Q: What does PBEsol give for the (010) surface of AuAg3 (C2/m) (4.3 Å film)?
A: The γ_surf is 1.21 J/m^2.